compound; system; functional; remark; result
the aqueous reaction S(O)2(OH)(OOH) + Si(SiH3)4 → H2SO4 + Si(SiH3)3(OSiH3); undissociated molecules at 1 mol/L in pure water, no explicit solvent; LC-ωPBE-D3(BJ)/SMD//B3LYP-D4; checked against only a few measurements; Gibbs energy of reaction at 25 °C -479.5 kJ/mol
aqueous-solution reaction CH3C(O)OOH + SiF3(Si(GeH3)2(SiH3)) ⇌ CH3COOH + SiF3(OSi(GeH3)2(SiH3)), read left to right; 1 mol dm⁻³ in pure water, undissociated forms, no explicit solvent; ωB97M-V/C-PCM//B3LYP-D4; checked against only a few measurements; Gibbs energy of reaction at 25 °C -505.2 kJ/mol
formation of HfF3(OH) and Hf(OH)4 from HF and Hf(OH)3(OHfF2(OH)) in an aqueous medium; 1 mol dm⁻³ in pure water, undissociated forms, no explicit solvent; LC-ωPBE-D3(BJ)/SMD//B3LYP-D4; "checked against only a few measurements; the continuum hydrates HF too weakly"; Gibbs energy of reaction at 25 °C -45.9 kJ/mol
reaction Si(CH3)3(NHSiF3) + H2O → Si(CH3)3(NH2) + SiF3(OH) in aqueous solution; 1 mol dm⁻³ in pure water, undissociated forms, no explicit solvent; LC-ωPBE-D3(BJ)/SMD//B3LYP-D4; checked against only a few measurements; Gibbs energy of reaction at 25 °C -13.1 kJ/mol
reaction S(O)2(OH)(OOH) + GeH3(GeH3) → H2SO4 + GeH3(OGeH3) in aqueous solution; 1 mol dm⁻³ in pure water, undissociated forms, no explicit solvent; PBE0-D3(BJ)/SMD//B3LYP-D4; checked against only a few measurements; Gibbs energy of reaction at 25 °C -352.4 kJ/mol
forward reaction of the aqueous equilibrium Si(OH)2(CH3)(OSi(OH)3) + H2O2 ⇌ Si(OH)2(CH3)(OOH) + Si(OH)4; 1 mol dm⁻³ in pure water, undissociated forms, no explicit solvent; PBE0-D3(BJ)/SMD//B3LYP-D4; checked against only a few measurements; Gibbs energy of reaction at 25 °C 27.1 kJ/mol
reaction SiH3(CH3) + HF → SiH2F(CH3) + H2 in aqueous solution; 1 mol dm⁻³ in pure water, undissociated forms, no explicit solvent; DLPNO-CCSD(T)/CBS//B3LYP-D4 plus ωB97M-V/SMD solvation; "checked against only a few measurements; the continuum hydrates HF too weakly"; Gibbs energy of reaction at 25 °C -100.7 kJ/mol
aqueous-phase reaction of Sc(OH)2(NHScF(OH)(H2O))(H2O) with H2O2 to give ScF(OH)(OOH)(H2O) and Sc(OH)2(NH2)(H2O); 1 mol dm⁻³ in pure water, undissociated forms, no explicit solvent; DLPNO-CCSD(T)/CBS//B3LYP-D4 plus ωB97M-V/SMD solvation; checked against only a few measurements; Gibbs energy of reaction at 25 °C -65.4 kJ/mol
reaction Si(OH)2(CH3)(OSiH3) + S(O)2(OH)(OOH) → Si(OH)2(OCH3)(OSiH3) + H2SO4 in aqueous solution; 1 mol dm⁻³ in pure water, undissociated forms, no explicit solvent; DLPNO-CCSD(T)/CBS//B3LYP-D4 plus ωB97M-V/SMD solvation; checked against only a few measurements; Gibbs energy of reaction at 25 °C -356.4 kJ/mol
reaction HF + SiH2(OH)(SiH3) → SiHF(OH)(SiH3) + H2 in aqueous solution; 1 mol dm⁻³ in pure water, undissociated forms, no explicit solvent; LC-ωPBE-D3(BJ)/SMD//B3LYP-D4; "checked against only a few measurements; the continuum hydrates HF too weakly"; Gibbs energy of reaction at 25 °C -107.6 kJ/mol
aqueous-phase reaction of Sc(OH)2(NHScF2(H2O))(H2O) with H2O2 to give ScF2(OOH)(H2O) and Sc(OH)2(NH2)(H2O); 1 mol dm⁻³ in pure water, undissociated forms, no explicit solvent; DLPNO-CCSD(T)/CBS//B3LYP-D4 plus ωB97M-V/SMD solvation; checked against only a few measurements; Gibbs energy of reaction at 25 °C -64.5 kJ/mol
reaction H2O2 + Si(OH)(GeH3)2(SiH3) → H2O + Si(OH)(GeH3)(SiH3)(OGeH3) in aqueous solution; 1 mol dm⁻³ in pure water, undissociated forms, no explicit solvent; r2SCAN-D4/SMD//B3LYP-D4; checked against only a few measurements; Gibbs energy of reaction at 25 °C -433.7 kJ/mol
the aqueous reaction HCl + Ge(OH)(OGeH3)3 → GeH3(OH) + GeCl(OH)(OGeH3)2; undissociated molecules at 1 mol/L in pure water, no explicit solvent; PBE0-D3(BJ)/SMD//B3LYP-D4; checked against only a few measurements; Gibbs energy of reaction at 25 °C -36.6 kJ/mol
reaction HCl + Hf(OH)(OSiH3)3 → SiH3(OH) + HfCl(OH)(OSiH3)2 in aqueous solution; 1 mol dm⁻³ in pure water, undissociated forms, no explicit solvent; ωB97M-V/SMD//B3LYP-D4; checked against only a few measurements; "Gibbs energy of reaction at 25 °C -19.6 kJ/mol; electronic energy of reaction -23.9 kJ/mol"
the aqueous reaction Si(CH3)(NH2)2(NHSiH3) + H2O2 → Si(CH3)(NH2)2(OOH) + SiH3(NH2); undissociated molecules at 1 mol/L in pure water, no explicit solvent; DLPNO-CCSD(T)/CBS//B3LYP-D4 plus ωB97M-V/SMD solvation; checked against only a few measurements; Gibbs energy of reaction at 25 °C -26.8 kJ/mol
aqueous-phase reaction of CH3COOH with Si(OH)2(CH3)(OSiH3) to form Si(OH)2(CH3)(OC(O)(CH3)) and SiH3(OH); 1 mol dm⁻³ in pure water, undissociated forms, no explicit solvent; PBE0-D3(BJ)/SMD//B3LYP-D4; checked against only a few measurements; Gibbs energy of reaction at 25 °C 24.2 kJ/mol